Simulation summary

With PBE, we obtain for Ni substituting for Rh in RhCoAl2 (space group P4/mmm) (1 in 8) (remark: doubtful) a net spin moment of the cell of 1.399 μB.

With LDA, we obtain for $\mathrm{Si_{Ga}}$ (site 5 of 8) in ordered GaSe$_{0.625}$S$_{0.375}$ (space group P3m1) (4.17% Si doping) (remark: doubtful) a net spin moment of the cell of 0.001 μB and a largest spin moment on one atom of 0.000 μB.

Calculations on neutral $\mathrm{V_{Al}}$ (site 3 of 3) in ScAl$_3$O$_6$ (space group R3) (40-atom host supercell) with PBEsol yield a net spin moment of the cell of 3 μB and a largest spin moment on one atom of 0.292 μB.

With HSE06, we obtain for $\mathrm{Hg_{Cu}}$ in copper(I) oxide (space group Pn$\bar{3}$m) (1 out of 16) (remark: doubtful) a net spin moment of the cell of 0.000 μB and a largest spin moment on one atom of 0.000 μB.

Calculations on $\mathrm{Sn_{In}}$ in ordered In$_{0.5}$Al$_{1.5}$O$_3$ (space group R3) (1 out of 4) with PBEsol yield a net spin moment of the cell of 0.924 μB and a largest spin moment on one atom of 0.311 μB.

Calculations on a neutral Ga vacancy (site 2 of 2) in Sc3Ga2AlN6 (space group Cm) (36-atom cell) with PBE (remark: doubtful) yield a net spin moment of the cell of 2.99 μB.

With r2SCAN+rVV10, we obtain for $\mathrm{Pb_{Al}}$ in aluminum nitride (doped at 1 in 18, biaxially strained by -1.5% in the (0001) plane) a net spin moment of the cell of 1 μB and a largest spin moment on one atom of 0.219 μB.

Calculations on neutral $\mathrm{V_{In}}$ in CuAu-type In$_{0.5}$Ga$_{0.5}$P (32-atom host supercell) with PBEsol (remark: doubtful: the moment doesn't fit the electron count, so bands are partly filled on this k-mesh) yield a net spin moment of the cell of 0.770 μB and a largest spin moment on one atom of 0.066 μB.

With LDA, we obtain for neutral $\mathrm{V_{Ga}}$ (site 3 of 4) in ordered GaTe$_{0.5}$Se$_{0.5}$ (space group P3m1) (32-atom host supercell) (remark: doubtful) a net spin moment of the cell of 0.005 μB and a largest spin moment on one atom of 0.002 μB.

With revPBE, we obtain for neutral $\mathrm{V_{B}}$ in AlBP$_2$ (space group P$\bar{4}$m2) (32-atom host supercell) (remark: doubtful: the moment doesn't fit the electron count, so bands are partly filled on this k-mesh) a net spin moment of the cell of 0.792 μB and a largest spin moment on one atom of 0.064 μB.

Calculations on a neutral H interstitial in Al2PAs (space group P3m1) (36-atom cell) with PBEsol (remark: doubtful) yield a net spin moment of the cell of 0.250 μB and a largest spin moment on one atom of 0.031 μB.

With LDA, we obtain for a neutral O vacancy (next to 2 Nb) in Pb2AlNbO6 (space group P4/mmm) (40-atom cell) (remark: doubtful: the moment doesn't fit the electron count, so bands are partly filled on this k-mesh) a net spin moment of the cell of 0.518 μB and a largest spin moment on one atom of 0.029 μB.

Calculations on neutral $\mathrm{V_{N}}$ (site 4 of 8) in ordered Si$_{0.5}$Ge$_{2.5}$N$_4$ (space group Pm) (28-atom host supercell) with PBE (remark: doubtful) yield a net spin moment of the cell of 0.279 μB and a largest spin moment on one atom of 0.072 μB.

With r2SCAN+D3(BJ)-ATM, we obtain for $\mathrm{As_{Se}}$ in Cd$_6$S$_5$Se (space group P3m1) (1 out of 4) (remark: doubtful: the moment doesn't fit the electron count, so bands are partly filled on this k-mesh) a net spin moment of the cell of 0.778 μB and a largest spin moment on one atom of 0.233 μB.

With PBE, we obtain for $\mathrm{B_{Si}}$ in lithium disilicate (space group P2) (1 out of 8) a net spin moment of the cell of 1 μB and a largest spin moment on one atom of 0.464 μB.

With PBE, we obtain for neutral $\mathrm{V_{Mg}}$ in karrooite (magnesium dititanate) (space group Cmcm) (48-atom host supercell) a net spin moment of the cell of 1.96 μB and a largest spin moment on one atom of 0.206 μB.

With AM05, we obtain for neutral $\mathrm{V_{Al}}$ (site 3 of 4) in InAl$_2$N$_3$ (space group P3m1) (48-atom host supercell) (remark: doubtful: the moment doesn't fit the electron count, so bands are partly filled on this k-mesh) a net spin moment of the cell of 1.995 μB and a largest spin moment on one atom of 0.494 μB.

With HSE06, we obtain for neutral $\mathrm{V_{Al}}$ (site 3 of 3) in Al$_5$InN$_6$ (space group P2/m) (24-atom host supercell) (remark: doubtful: the moment doesn't fit the electron count, so bands are partly filled on this k-mesh) a net spin moment of the cell of 0.500 μB and a largest spin moment on one atom of 0.350 μB.

Calculations on $\mathrm{Bi_{Pb}}$ in PX-phase PTO (1 out of 8) with r2SCAN (remark: doubtful) yield a net spin moment of the cell of 0.333 μB and a largest spin moment on one atom of 0.037 μB.

Calculations on $\mathrm{Zn_{Ga}}$ (site 2 of 2) in YScGa$_4$N$_6$ (space group Cm) (12.5% Zn doping) with PBEsol (remark: doubtful: the moment doesn't fit the electron count, so bands are partly filled on this k-mesh) yield a net spin moment of the cell of 0.882 μB and a largest spin moment on one atom of 0.168 μB.

With rSCAN, we obtain for a neutral N vacancy (site 8 of 8) in HfSi2N4 (space group Pm) (28-atom cell) (remark: doubtful: the moment doesn't fit the electron count, so bands are partly filled on this k-mesh) a net spin moment of the cell of 0.500 μB and a largest spin moment on one atom of 0.074 μB.

Calculations on neutral $\mathrm{V_{Hf}}$ (next to 4 S and 2 Se) in a sheet of HfSSe (36-atom host supercell) with HSE06 (remark: doubtful) yield a net spin moment of the cell of 1.994 μB.

With PBE, we obtain for $\mathrm{Ba_{La}}$ in LaYAl$_2$O$_6$ (space group R32) (1 out of 4) (remark: doubtful) a net spin moment of the cell of 0.121 μB and a largest spin moment on one atom of 0.010 μB.

With PBEsol, we obtain for neutral $\mathrm{V_{Hg}}$ (site 1 of 2) in Mg$_2$Hg$_2$ZnTe$_5$ (space group Cm) (30-atom host supercell) (remark: doubtful: the moment doesn't fit the electron count, so bands are partly filled on this k-mesh) a net spin moment of the cell of 0.532 μB and a largest spin moment on one atom of 0.069 μB.